1. Pt2GaGe3 (space group P-4m2): r²SCAN magnetic moment per atom 0.0 μ_B/atom
2. Sc$_3$NCl$_3$ (space group I4$_1$32), wavelength: 1000, thickness: 10: r²SCAN, from the optical spectrum free-carrier plasma energy 2.08 eV
3. P$_2$Te$_2$S (space group R$\bar{3}$m): HSE06+D3, of the electrons alone, at long wavelengths refractive index anisotropy (Δn) 2.546, refractive index 6.598
4. InGaN$_2$ (space group Pmc2$_1$), temperature: 300: r²SCAN+rVV10 phonon thermal conductivity κ$_{ph}$ in the direction where it is highest, from the Boltzmann equation with r2SCAN at 300 K 88.94 W m⁻¹ K⁻¹, isotopically pure average lattice thermal conductivity at 300 K (r2SCAN, BTE) 77.26 W m⁻¹ K⁻¹, r2SCAN BTE 4ph share of heat-carrying phonon scattering at T = 300 K 5.0 %, κ-weighted median phonon MFP (r2SCAN, BTE, 300 K) 244.1 nm, a-axis lattice thermal conductivity at 300 K (r2SCAN, phonon BTE) 88.94 W m⁻¹ K⁻¹, lattice contribution to the thermal conductivity along b at 300 K (Boltzmann transport, r2SCAN meta-GGA) 62.52 W m⁻¹ K⁻¹
5. Ta$_3$Ru$_5$ (space group Pbam): r²SCAN G 120 GPa, Young's modulus E 315 GPa
6. Rb$_3$ReO$_5$ (space group P$\bar{1}$): r²SCAN0 cell volume per atom 21 Å^3/atom
7. Cu$_4$Zn$_3$As$_2$ (space group I4/mmm): r²SCAN+D4 magnetic moment per atom 0.0 μ_B/atom
8. Ca$_3$SnSe$_2$S$_2$ (space group P4/mmm): r²SCAN+rVV10 formation energy from the elements -1.9 eV/atom
9. SrCeV$_2$O$_8$ (space group I$\bar{4}$), no spin: r²SCAN+U cell volume per atom 13 Å^3/atom
10. SiPS (space group Pnma): r²SCAN G 28 GPa, Young's modulus E 70 GPa
11. Mg2CuIn (space group P4/mmm): GGA-PBEsol G 23 GPa, Young's modulus E 60 GPa
12. HgAl$_2$GeAs$_4$ (space group I$\bar{4}$2m): r²SCAN+rVV10 bulk modulus B$_0$ 72 GPa